| compound | space group | method | calculated band gap with SOC [eV] | ρ [g/cm^3] | decomposition energy (negative if stable) [meV per atom] |
|---|---|---|---|---|---|
| Hf9Zr5Ge2O32 | No. 111 | HSE06 | 5.96 | 8.62 | 29 |
| Li6Mg6GaAlP8 | F-43m | r2SCANh | 2.54 | 2.16 | 18 |